First-principles data

formula, space group, case, theory, remark, result
C22H14N2, P21/c, at 4 GPa, optB86b-vdW, -, electron effective mass 1.23 m_0
Cd2InSbO6, R3, on the lattice of Mg2InSbO6, DFT (r2SCAN), -, second-order elastic constant C33 294.8 GPa; second-order elastic constant C44 86.13 GPa; VRH Poisson's ratio 0.387; longitudinal wave velocity of the polycrystalline aggregate 6.805 km s⁻¹; polycrystalline transverse sound velocity 2.922 km s⁻¹; Debye temperature from elastic wave velocities 439.5 K
monoclinic C8H18N2S4, C2/m, -, DFT (PBEsol), doubtful: it includes the strain energy of another functional's geometry, E_f -0.2 eV/atom
triclinic C12H7NO3, P-1, -, rSCAN, -, computed minimum direct band gap 2.289 eV
tetragonal LaVMnP2, I-4m2, -, hybrid DFT (HSE06), doubtful, electronic DOS in a window of about ±0.2 eV centered on the Fermi energy 0.273 states/eV per atom; near-E_F spin polarization 15.22 %; max. atomic spin moment m_s 3.624 μ_B
Pb2CrReO6, Fm-3m, -, DFT (r2SCAN), doubtful, computed band-gap energy 0.0 eV
orthorhombic CS2, Pnma, -, HSE06+D3, -, computed minimum direct band gap 4.326 eV
monoclinic Ni2BC, P2_1/m, -, hybrid DFT (HSE06), doubtful: it includes the strain energy of another functional's geometry, configurational energy (Amm2 ordering taken as zero) 8.821 meV/atom